First-principles data

We ran the study of a defect (r2SCAN, along one configuration coordinate) on a Nb substitutional on P in MgP2 (Pna21) and found that its defect luminescence FWHM at room temperature is 0.29 eV and its Huang-Rhys factor of the defect is 12.8.
When the (310) surface plane of Zr2N (P42/mnm) is calculated with r²SCAN, the E_surf is 2.19 J/m².
We ran PBEsol on the (201) surface plane of PtCaGe (Pnma) and found that its E_surf is 1.07 J/m².
When the (11-1) surface plane of Sn2AgSe3 (C2/m) is calculated with r2SCAN+rVV10, the E_surf is 0.46 J/m².
We ran r2SCANh on W16Sc15SbN48 (R3) and found that its theoretical band-gap energy is 1.02 eV.
We ran r²SCAN on MoTi3B4 (Pm) and found that its modulus of rigidity is 205 GPa and its Young's modulus E is 480 GPa.
We ran r²SCAN on Al5FeMn4 (P4/mmm) and found that its incompressibility is 105 GPa.
When a C interstitial defect in Pd8Ta (I4/mmm) is calculated with OFR2 (remark: in a cell of 18 atoms), the binding energy for single-C insertion is -1.12 eV and the excess volume of the cell with one added C atom over the pristine cell is 8.9 Å³.